amorphous GaZnO_x (Ga/Zn = 1/1), Ga atom (bonded to 5 O at 1.87 to 2.00 Å), defect-free, quenched sample 2
functional: r²SCAN
remark: such values missed their lab check; a learned potential made the glass
⁷¹Ga C_Q: 18.6 MHz
quadrupolar asymmetry: 0.48

amorphous phase of InGaZnO₄ (270 K/ps quench), Ga atom (bonded to 4 O; 3.09 Å from the defect) at interstitial H (charge -1; as H on metal; nearest metals Ga at 1.7 Å, In at 2.0 Å, In at 2.7 Å, Ga at 3.1 Å and Ga at 3.1 Å)
functional: r²SCAN
remark: such values missed their lab check; a learned potential made the glass; usually not the lowest form at this charge
⁷¹Ga C_Q: 14.9 MHz
quadrupolar asymmetry: 0.72

amorphous InGaO_x (In/Ga = 1/5), Ga atom (bonded to 4 O; 3.93 Å from the defect) at an O vacancy (charge +2; the missing O was bonded to 3 Ga; nearest metals Ga at 2.0 Å, Ga at 2.2 Å, Ga at 2.3 Å, Ga at 3.2 Å and Ga at 3.9 Å)
functional: HSE06 on r2SCAN geometries
remark: such values missed their lab check; a learned potential made the glass; the sign means little, as η is near 1
⁷¹Ga C_Q: 9.4 MHz

amorphous oxide with a metal composition of In:Ga:Zn = 2:2:1, Ga atom (bonded to 4 O; 3.58 Å from the defect) at interstitial H (charge +1; as a hydroxyl; nearest metals Ga at 2.4 Å, In at 2.5 Å, Ga at 2.5 Å, Zn at 2.6 Å and Ga at 2.9 Å)
functional: LAK on r2SCAN geometries
remark: such values missed their lab check; a learned potential made the glass
⁷¹Ga C_Q: 17.2 MHz

amorphous InGaO_x (In/Ga = 1/2), Ga atom (bonded to 4 O; 3.15 Å from the defect) at interstitial H (charge -1; as H on metal; nearest metals Ga at 1.5 Å, In at 3.0 Å, In at 3.0 Å, Ga at 3.1 Å and Ga at 3.2 Å)
functional: LAK on r2SCAN geometries
remark: such values missed their lab check; a learned potential made the glass; usually not the lowest form at this charge
⁷¹Ga C_Q: -10.9 MHz

amorphous GaZnO_x (Ga/Zn = 1/2), Ga atom (bonded to 4 O; 3.89 Å from the defect) at an O vacancy holding two H (charge +2; as one H on metal and a hydroxyl; the missing O was bonded to 1 Ga and 3 Zn; nearest metals Ga at 1.9 Å, Zn at 1.9 Å, Zn at 2.1 Å, Zn at 2.8 Å and Zn at 3.3 Å)
functional: HSE06 on r2SCAN geometries
remark: such values missed their lab check; a learned potential made the glass; the sign means little, as η is near 1
⁷¹Ga C_Q: -17.0 MHz

amorphous oxide with a metal composition of In:Ga:Zn = 1:4:1, Ga atom (bonded to 4 O; 2.27 Å from the defect) at interstitial H (charge +1; as a hydroxyl; nearest metals Ga at 2.3 Å, Zn at 2.5 Å, Ga at 2.5 Å, Ga at 2.5 Å and Zn at 2.8 Å)
functional: LAK on r2SCAN geometries
remark: such values missed their lab check; a learned potential made the glass
⁷¹Ga C_Q: 24.8 MHz

amorphous oxide with a metal composition of In:Ga:Zn = 2:1:3, Ga atom (bonded to 4 O; to 5 O without the defect; 3.86 Å from the defect) at interstitial H (charge +1; as a hydroxyl; nearest metals Zn at 2.4 Å, Zn at 2.4 Å, In at 2.7 Å, In at 2.8 Å and In at 2.8 Å)
functional: r²SCAN
remark: such values missed their lab check; a learned potential made the glass
⁷¹Ga C_Q: -10.8 MHz
quadrupolar asymmetry: 0.47